{"compound": "a-InGaZnO4", "system": "In atom (neighbours O at 2.13, 2.17, 2.20 and 2.32 Å; nearest metal Zn at 2.97 Å; 2.26 Å from the defect) with the most spin in its sphere at an O vacancy (charge +1; the missing O was bonded to 2 In, 1 Ga and 1 Zn; nearest metals Zn at 2.2 Å, In at 2.3 Å, In at 2.3 Å, Ga at 2.5 Å and Zn at 3.3 Å)", "method": "LAK on r2SCAN geometries", "remark": "not checked against measurements; a learned potential made the glass; the structure isn't a minimum in HSE06; it may ionize in a larger cell; the isotropic part lacks core polarization; this form is never the stable one in HSE06", "isotropic ¹¹⁵In HFCC [MHz]": 4789, "¹¹⁵In hyperfine coupling tensor principal component (smallest in magnitude) [MHz]": 4704, "¹¹⁵In A-tensor principal value (middle by absolute value) [MHz]": 4708, "principal hyperfine parameter Aii of ¹¹⁵In (largest in magnitude) [MHz]": 4956}